[r2SCAN] orthorhombic Fe3B(201) slab (Pnma, #62): WF = 4.56 eV
[r2SCAN+rVV10] cubic Os2VGe(211) slab (Fm-3m, #225): WF = 4.74 eV
[PBEsol] LiHfAl2 (Fm-3m), (331) surface: WF = 4.07 eV
[r2SCAN] orthorhombic La3GeSe2(103) slab (Immm, #71): WF = 2.74 eV
[r2SCAN] α-Zr(20-23) slab: WF = 3.56 eV; vs expt.: Zr (P63/mmc): work function 4 eV
[r2SCAN] tetragonal TbIr2Si2(112) slab (P4/nmm, #129): WF = 4.32 eV
[r2SCAN+rVV10] tetragonal La2PtSb2(001) slab (I-42d, #122): WF = 3.79 eV
[r2SCAN] monoclinic LaRuGe(100) slab (P2_1/c, #14): WF = 2.63 eV
[r2SCAN] tetragonal Ti4Re3Pd(101) slab (P4/mmm, #123): WF = 4.00 eV
[r2SCAN] rhombohedral Sr6Ru5O18(0001) slab (R-3, #148): WF = 4.35 eV
[r2SCAN] tetragonal FePd7(114) slab (I4/mmm, #139): WF = 5.03 eV
[r2SCAN] hexagonal Zr2TaWC4(10-10) slab (P6_3/mmc, #194): WF = 3.65 eV
[r2SCAN] rhombohedral Mn3FeCo4Sb2(11-20) slab (R-3m, #166): WF = 4.48 eV
[r2SCAN] tetragonal TiTaFe4Al2(103) slab (P4/mmm, #123): WF = 3.81 eV
[r2SCAN] Sc2ZrGe3 (Cmcm), (311) surface: WF = 4.13 eV
[r2SCAN] trigonal AgAu2Al6(10-10) slab (P-3m1, #164): WF = 4.10 eV
[r2SCAN] Ti3Pt2Au2C2 (R-3m), (0001) surface: WF = 5.12 eV
[r2SCAN] orthorhombic MnFeB(301) slab (Fmmm, #69): WF = 4.26 eV
[r2SCAN] hexagonal Sc2Co3Ge(10-11) slab (P6_3/mmc, #194): WF = 3.31 eV
[r2SCAN] hexagonal Nb3Mo2Ge3C(11-22) slab (P6_3/mcm, #193): WF = 4.32 eV
[r2SCAN] orthorhombic MgRuB2(011) slab (Pnma, #62): WF = 3.44 eV
[r2SCAN+rVV10] CsLi2Ba2Pt2 (I4/mmm), (001) surface: WF = 1.91 eV
[r2SCAN] trigonal CaCrTeO6(10-12) slab (P-31c, #163): WF = 5.82 eV
[r2SCAN] Pt2Zr5N4 (P-3m1), (01-13) surface: WF = 3.01 eV